Computed values

[HSE06+D3(BJ)] HfPt4S4Se6 [C2/m, monoclinic], free-standing 2D crystal, 1 layer: calculated smallest valence-to-conduction band gap at the same k-point = 2.035 eV
[PBEsol] Fr2NaTlCl6 [Fm-3m], neutral Na-on-Tl antisite, 40-atom cell: calculated widest band gap in the vicinity of the Fermi level = 2.562 eV
[r2SCAN] Ta2Nb9 [C2/m, monoclinic], (001) slab, 12.4 Å film: average nearest-neighbour interatomic distance = 2.726 Å, distance between the top and bottom atomic planes of the slab = 11.22 Å, minimum distance between any two atoms = 2.587 Å
[PET-OMat-S+D3(BJ) (machine-learned potential)] HgIn2PbI4 [C2/m, monoclinic]: Voigt–Reuss–Hill shear modulus = 6.55 GPa, modulus of elasticity (Hill average) = 17.27 GPa, maximum zone-centre vibrational frequency of the computational cell = 101.9 cm⁻¹, Poisson's ratio (Hill) = 0.319, polycrystalline P-wave velocity = 1.974 km/s, transverse elastic wave velocity in the polycrystal = 1.018 km/s
[HSE12s] scheelite-type gadolinium vanadate, (001) slab, 11.3 Å film: maximum spin magnetic moment on a single atom = 6.961 Bohr magnetons
[PBEsol] EuCdPb [P63mc, hexagonal], (11-20) slab, 10.0 Å film: vacuum work function = 3.67 eV
[LDA] iridium oxide (IrO2) [Pa-3, cubic], F replacing O, 1 in 16 (remark: doubtful: it includes the strain energy of another functional's geometry): substitutional energy = 0.55 eV
[r2SCAN] Sc2TaNbO8 [I-4, tetragonal] (remark: doubtful: it includes the strain energy of another functional's geometry): ΔEf = -3.41 eV/atom
[r2SCAN] InBi [P63mc], (11-20) surface, 4.7 Å film: IP = 4.76 eV
[HSE06] NaAcPb2S4 [I4/mmm]: a-axis lattice constant = 5.968 Å, lattice parameter c = 12.01 Å, ρ = 6.153 g/cm3, average nearest-neighbour interatomic distance = 2.978 Å, minimum distance between any two atoms = 2.968 Å
[LDA] Zr2AlN [R-3m, rhombohedral], (11-20) slab, 9.6 Å film (remark: doubtful: it includes the strain energy of another functional's geometry): surface formation energy = 2.10 J/m2
[r2SCAN] NaLiAu2Br4 [P2/m, monoclinic]: reciprocal of the direction-averaged inverse hole effective mass = 1.406 m_0, E_mix (ref. LiAuBr2 and NaAuBr2, both R-3m) = 6.697 meV atom⁻¹
[r2SCAN] Hf2ZrW3N6 [P3, trigonal]: ρ = 12.92 g/cm3, average nearest-neighbour interatomic distance = 2.093 Å, a-axis lattice constant = 5.246 Å, lattice parameter c = 5.843 Å, avg. distance from Hf to its 3 NNs = 2.152 Å, avg. distance from Zr to its 3 NNs = 2.225 Å
[HSEsol+SOC] Y2CBr2 [R-3m, rhombohedral]: calculated bandgap energy = 1.50 eV
[r2SCAN] Ba3Li2ZnCd3Ga6 [C2, monoclinic]: avg. distance from Zn to its 5 NNs = 2.711 Å, avg. distance from Li to its 5 NNs = 2.773 Å
[PBEsol+D3] NaMg2AlS4 [I-42m]: calculated widest band gap in the vicinity of the Fermi level = 3.288 eV, calculated electronic gap between occupied and empty levels = 3.288 eV